{"compound": "BeZnSe2", "space_group": "P3m1", "method": "GGA-PBEsol", "lowest zone-center optical phonon frequency (negative if imaginary) [cm⁻¹]": 69.05, "lattice thermal conductivity (κxx + κyy + κzz)/3 at 300 K [W/(m·K)]": 22.99, "κL (⊥ c, 300 K) [W/(m·K)]": 25.08, "phonon thermal conductivity along the c-axis at 300 K [W/(m·K)]": 18.82, "κl,avg (300 K, no isotope scattering) [W/(m·K)]": 25.58}